According to r²SCAN, orthorhombic silicon (space group Imma) has an average QTAIM atomic volume of Si of 20.8 Å3.

According to r2SCAN+rVV10, orthorhombic C10H14N8O5 (space group Pmmn) has an average QTAIM atomic volume of C of 5.3 Å3, an average QTAIM atomic volume of H of 4.4 Å3, an average QTAIM atomic volume of O of 16.8 Å3 and an average QTAIM atomic volume of N of 12.0 Å3.

According to r²SCAN, Y6Co2Au (space group Immm) has an average QTAIM atomic volume of Y of 21.0 Å3, an average QTAIM atomic volume of Co of 27.2 Å3 and an average QTAIM atomic volume of Au of 41.1 Å3.

At the r²SCAN level, tetragonal SrCu2Ga2 (space group I4/mmm) shows an average QTAIM atomic volume of Sr of 18.4 Å3, an average QTAIM atomic volume of Cu of 18.9 Å3 and an average QTAIM atomic volume of Ga of 18.9 Å3.